DFT results

MgHgCd2Se4 in I-42m was studied in r²SCAN+rVV10, where its theoretical density equals 5.70 g/cm3, its signed distance to the hull of all other phases (positive above) equals 18 meV atom⁻¹ and its cohesive energy of the solid equals 2.78 eV per atom. tetragonal In6LiZr in P4/mmm, No. 123 was studied in r2SCAN meta-GGA, where its theoretical density equals 7.31 g/cm3, its signed distance to the hull of all other phases (positive above) equals 30 meV atom⁻¹, its cohesive energy of the solid equals 2.96 eV per atom and its density of states at the Fermi energy equals 0.37 per eV per atom. monoclinic Bi2In2Sn in C2/m, No. 12 was studied in r²SCAN+rVV10, where its theoretical density equals 8.74 g/cm3, its signed distance to the hull of all other phases (positive above) equals 124 meV atom⁻¹, its cohesive energy of the solid equals 2.68 eV per atom and its density of states at the Fermi energy equals 0.42 per eV per atom. Within r2SCAN meta-GGA, CrNi6In in P4/mmm is found to have a theoretical density of 9.17 g/cm3, a signed distance to the hull of all other phases (positive above) of 48 meV atom⁻¹, a cohesive energy of the solid of 4.23 eV per atom and a density of states at the Fermi energy of 0.99 per eV per atom. Within r²SCAN+U, orthorhombic CeFO4V in Pnma, No. 62 is found to have a theoretical density of 4.36 g/cm3 and a signed distance to the hull of all other phases (positive above) of -16 meV atom⁻¹. tetragonal AlLiSe2 in I-42d, No. 122 was studied in r2SCAN meta-GGA, where its theoretical density equals 3.43 g/cm3, its signed distance to the hull of all other phases (positive above) equals -101 meV atom⁻¹ and its cohesive energy of the solid equals 3.82 eV per atom. Within r2SCAN meta-GGA, ThCr2Si2-type Co2Si2Sr is found to have a theoretical density of 5.24 g/cm3, a signed distance to the hull of all other phases (positive above) of -12 meV atom⁻¹ and a density of states at the Fermi energy of 0.32 per eV per atom. Within r²SCAN+rVV10, Mg3SeS2 in Immm is found to have a theoretical density of 3.25 g/cm3, a signed distance to the hull of all other phases (positive above) of 11 meV atom⁻¹ and a cohesive energy of the solid of 4.00 eV per atom. Within r²SCAN+rVV10, monoclinic O3PRb2 in C2/m, No. 12 is found to have a theoretical density of 3.54 g/cm3, a signed distance to the hull of all other phases (positive above) of 43 meV atom⁻¹ and a cohesive energy of the solid of 4.60 eV per atom. ScZr2In in P4/mmm was studied in r²SCAN+rVV10, where its theoretical density equals 6.40 g/cm3, its signed distance to the hull of all other phases (positive above) equals 40 meV atom⁻¹, its cohesive energy of the solid equals 5.00 eV per atom and its density of states at the Fermi energy equals 0.89 per eV per atom. monoclinic Ge2O6Sn in C2/c, No. 15 was studied in r²SCAN+rVV10, where its theoretical density equals 5.09 g/cm3, its signed distance to the hull of all other phases (positive above) equals 109 meV atom⁻¹ and its cohesive energy of the solid equals 5.00 eV per atom. Within r²SCAN+rVV10, tetragonal CdMg3Te4 in P-4m2, No. 115 is found to have a theoretical density of 4.29 g/cm3, a signed distance to the hull of all other phases (positive above) of 2 meV atom⁻¹ and a cohesive energy of the solid of 3.00 eV per atom. Within r2SCAN meta-GGA, orthorhombic Al3OY6 in Cmc21, No. 36 is found to have a theoretical density of 4.09 g/cm3, a signed distance to the hull of all other phases (positive above) of 87 meV atom⁻¹, a cohesive energy of the solid of 4.69 eV per atom and a density of states at the Fermi energy of 0.68 per eV per atom. orthorhombic Ba4FeO8Ta in Cmmm, No. 65 was studied in r²SCAN+U, where its theoretical density equals 6.85 g/cm3 and its signed distance to the hull of all other phases (positive above) equals -36 meV atom⁻¹. Within r2SCAN meta-GGA, orthorhombic CSc3Zn in Imma, No. 74 is found to have a theoretical density of 3.94 g/cm3, a signed distance to the hull of all other phases (positive above) of -17 meV atom⁻¹, a cohesive energy of the solid of 4.76 eV per atom and a density of states at the Fermi energy of 0.85 per eV per atom. tetragonal Ba3In2O6 in I4/mmm, No. 139 was studied in r²SCAN+rVV10, where its theoretical density equals 6.49 g/cm3, its signed distance to the hull of all other phases (positive above) equals -20 meV atom⁻¹ and its cohesive energy of the solid equals 5.12 eV per atom.